{"compound": "gas-phase dissociation La(vinyl)Cl2⁺ (rearranged) → LaCl2⁺ + C2H3", "method": "ωB97M-V//ωB97X-D3(BJ)", "remark": "not checked against measurements", "ΔE of dissociation at 0 K [eV]": 1.10}
{"compound": "the gas-phase dissociation Me2O⁺ → CH2OMe + H⁺", "system": "parent molecule: dimethyl ether", "method": "ωB97M-V//ωB97X-D3(BJ)", "remark": "not checked against measurements", "ΔE of dissociation at 0 K [eV]": 7.77}